Compound, Case, Method, Remark, Isotropic static electronic polarizability [Å^3]
gaseous BH2(CO), name: carbonyldihydridoboron, ωB97M-V without VV10//ωB97X-D3(BJ), not checked against measurements, 4.93